Simulation summary

When the (110) surface of Ge-I (16.1 Å film, hydrogen-capped) is calculated with PBE+D3(BJ), the electron affinity (EA) is 3.87 eV.